According to r2SCAN+rVV10, the reaction OH(surface) + HCl(g) → Cl(surface) + H2O(g) on 4H-SiC(0001), with one OH on each top Si atom, after replacing 1.0 OH per nm² by Cl (0.98 nm² cell) (remark: this method missed its lab check on metals; on the hexagonally stacked one of this polytype's two terraces; the starting surface has a lower form) has a mean energy of reaction for building up this coverage from zero of 0.40 eV.